Simulation summary

Calculations on the (10-10) surface of rhombohedral PbSnSSe (space group R-3m, No. 166) (6.0 Å film) with WC (remark: doubtful: it includes the strain energy of another functional's geometry) yield a specific surface energy of 0.5 J/m2.
Calculations on the (11-20) surface of rhombohedral intermetallic AgAl6 (space group R-3m, No. 166) (4.3 Å film) with r2SCAN+D3(BJ)-ATM (remark: doubtful: it includes the strain energy of another functional's geometry) yield a specific surface energy of 1.2 J/m2.
With PET-OMat-S (machine-learned potential), we obtain for the (0001) surface of hexagonal intermetallic Ca3Mg4 (space group P63/m, No. 176) (5.4 Å film) a specific surface energy of 0.5 J/m2.
With r2SCAN+D3(BJ)+SOC, we obtain for the (10-10) surface of La3ZnIn2 (space group P-3m1) (9.4 Å film) (remark: doubtful: it includes the strain energy of another functional's geometry) a specific surface energy of 1.0 J/m2.
Calculations on the (100) surface of tetragonal RbCaSb (rubidium calcium antimonide) (space group P4/nmm, No. 129) (8.0 Å film) with vdW-DF3-opt2 (remark: doubtful: it includes the strain energy of another functional's geometry) yield a specific surface energy of 0.5 J/m2.
Calculations on the (010) surface of orthorhombic intermetallic CoPt6Ni5 (space group Cmmm, No. 65) (5.7 Å film) with PET-OMat-S (machine-learned potential) yield a specific surface energy of 2.1 J/m2.
With PBEsol, we obtain for the (001) surface of Ag2Cu7 (space group I4/mmm) (15.2 Å film) a specific surface energy of 1.1 J/m2.
With r2SCAN+rVV10, we obtain for the (010) surface of orthorhombic Cd2SSe (space group Pmmn, No. 59) (11.0 Å film) (remark: doubtful: it includes the strain energy of another functional's geometry) a specific surface energy of 0.5 J/m2.
With HSE12s, we obtain for the (010) surface of orthorhombic intermetallic W4Mo4Cr (space group Fmmm, No. 69) (9.3 Å film) (remark: doubtful: it includes the strain energy of another functional's geometry) a specific surface energy of 3.7 J/m2.
With LDA, we obtain for the (100) surface of In5P2AsSb2 (space group Imm2) (8.7 Å film) (remark: doubtful: it includes the strain energy of another functional's geometry) a specific surface energy of 0.6 J/m2.
Calculations on the (100) surface of tetragonal LuCo2Ge2 (lutetium cobalt germanide) (space group I4/mmm, No. 139) (7.7 Å film) with PET-OMat-S (machine-learned potential) yield a specific surface energy of 1.7 J/m2.
With r²SCAN, we obtain for the (010) surface of monoclinic intermetallic La3Rh4Ga2 (space group C2/m, No. 12) (8.4 Å film) a specific surface energy of 1.2 J/m2.